HSEsol predicts that AuAgSb (110) (F-43m, cubic) (d_slab = 13.6 Å) has a density of states within about 0.2 eV of the Fermi level of 0.343 states/eV per atom. LDA predicts that Np2NSb (R-3m, rhombohedral) has a density of states within about 0.2 eV of the Fermi level of 2.632 states/eV per atom, a mean Fermi velocity of 1.092 10⁵ m/s, a spin polarisation near the Fermi level of 73.34 % and a largest spin moment on one atom of 2.809 μB. r2SCAN predicts that the (111) surface of Ta2Co6B (Fm-3m) (12.7 Å film) has a density of states within about 0.2 eV of the Fermi level of 0.495 states/eV per atom, a spin polarisation near the Fermi level of -45.46 % and a largest spin moment on one atom of 1.029 μB. PBEsol+D3(BJ) gives AuAl (I4/mcm) a density of states within about 0.2 eV of the Fermi level of 0.292 states/eV per atom. HSE06 predicts that the (11-20) surface of Ta4AuSiC2 (P-6m2) (6.3 Å film) has a density of states within about 0.2 eV of the Fermi level of 0.359 states/eV per atom. HSE03 predicts that VPd2Zn (110) (P4/mmm, tetragonal) (d_slab = 3.9 Å) has a density of states within about 0.2 eV of the Fermi level of 0.848 states/eV per atom. HSE12s gives a (110) thin film of TiPt2Al (approximately 8 Å thick, with Ga on the outermost Al sites) a density of states within about 0.2 eV of the Fermi level of 0.437 states/eV per atom, a spin polarisation near the Fermi level of -3.13 % and a largest spin moment on one atom of 1.222 μB. LDA predicts that the (100) surface of La2SbTe3 (P4/nmm) (4.4 Å film) has a density of states within about 0.2 eV of the Fermi level of 0.557 states/eV per atom. r2SCAN gives Sc3HfSn2C2 (11-20) (P3m1, trigonal) (d_slab = 6.7 Å) a density of states within about 0.2 eV of the Fermi level of 0.438 states/eV per atom. PBEsol+SOC gives UWC2 (001) (Pnma, orthorhombic) (d_slab = 16.5 Å) a density of states within about 0.2 eV of the Fermi level of 1.212 states/eV per atom. HSE06 gives a (11-20) thin film of YScAu2Ga2 (approximately 9 Å thick, with Ag on the outermost Au sites) a density of states within about 0.2 eV of the Fermi level of 0.351 states/eV per atom. r2SCAN predicts that LaGa2Al4 (100) (Cmmm, orthorhombic) (d_slab = 10.6 Å) has a density of states within about 0.2 eV of the Fermi level of 0.412 states/eV per atom. LDA predicts that PdTaF6 (C2/m, monoclinic) (remark: doubtful: the average over energy may be far from the value at the Fermi level itself, and can even change the other way) has a density of states within about 0.2 eV of the Fermi level of 0.682 states/eV per atom. PBEsol predicts that LaFeSi3 (100) (I4mm, tetragonal) (d_slab = 6.2 Å) has a density of states within about 0.2 eV of the Fermi level of 0.748 states/eV per atom. HSE06 gives Zr4Ag (I4/mmm, tetragonal) a density of states within about 0.2 eV of the Fermi level of 0.657 states/eV per atom. PBEsol gives full-Heusler MnFe2Ge (110) (d_slab = 7.9 Å) (remark: doubtful) a density of states within about 0.2 eV of the Fermi level of 1.078 states/eV per atom, a spin polarisation near the Fermi level of 50.44 % and a largest spin moment on one atom of 2.875 μB. vdW-DF3-opt1 gives La5Ag4Sn (P4/mmm) a density of states within about 0.2 eV of the Fermi level of 1.071 states/eV per atom. HSE03 gives the (010) surface of La5Ag4 (C2/m) (8.0 Å film) a density of states within about 0.2 eV of the Fermi level of 0.987 states/eV per atom. optB86b-vdW gives SrScPt2Zn (100) (I-4m2, tetragonal) (d_slab = 10.4 Å) a density of states within about 0.2 eV of the Fermi level of 0.449 states/eV per atom. r2SCAN predicts that K2IrCl2Br4 (C2/m, monoclinic) has a density of states within about 0.2 eV of the Fermi level of 0.469 states/eV per atom, a spin polarisation near the Fermi level of -89.40 % and a largest spin moment on one atom of 0.568 μB. HSE06 predicts that SrFeB (P4/nmm, tetragonal) has a density of states within about 0.2 eV of the Fermi level of 0.359 states/eV per atom, a spin polarisation near the Fermi level of 9.88 % and a largest spin moment on one atom of 1.445 μB. MVS gives YVGe (P4/nmm, tetragonal) a density of states within about 0.2 eV of the Fermi level of 1.125 states/eV per atom and a largest spin moment on one atom of 0.004 μB. optB88-vdW predicts that Heusler HfPd2Sn has a density of states within about 0.2 eV of the Fermi level of 0.409 states/eV per atom and a mean Fermi velocity of 5.354 10⁵ m/s. SG4 gives VMo3Ga2C2 (P3m1) a density of states within about 0.2 eV of the Fermi level of 0.674 states/eV per atom. LDA gives RhPd5 (101) (P4/mmm, tetragonal) (d_slab = 10.6 Å) (remark: doubtful) a density of states within about 0.2 eV of the Fermi level of 2.168 states/eV per atom. PBEsol predicts that Fe7Ir (100) (I4/mmm, tetragonal) (d_slab = 6.0 Å) has a density of states within about 0.2 eV of the Fermi level of 1.165 states/eV per atom and a largest spin moment on one atom of 2.741 μB. r2SCAN+SOC predicts that NbTi5C6 (010) (C2/m, monoclinic) (d_slab = 4.6 Å) has a density of states within about 0.2 eV of the Fermi level of 0.518 states/eV per atom. HSE06 gives a (11-20) thin film of LaAg2Zn (thickness t ≈ 11 Å (ordered-cell indices), Cu substitution at the outermost Ag sites) a density of states within about 0.2 eV of the Fermi level of 0.614 states/eV per atom. r2SCAN+SOC predicts that Ti2MoAl3 (100) (Cmmm, orthorhombic) (d_slab = 8.1 Å) has a density of states within about 0.2 eV of the Fermi level of 0.558 states/eV per atom. PBEsol gives ZrPd3 (I4/mmm) a density of states within about 0.2 eV of the Fermi level of 0.383 states/eV per atom and a mean Fermi velocity of 4.774 10⁵ m/s. vdW-DF3-opt1 gives MgPt5Ag2 (100) (I4/mmm, tetragonal) (d_slab = 5.9 Å) a density of states within about 0.2 eV of the Fermi level of 0.955 states/eV per atom. HSE06 predicts that V7Rh (100) (I4/mmm, tetragonal) (d_slab = 4.2 Å) has a density of states within about 0.2 eV of the Fermi level of 1.089 states/eV per atom.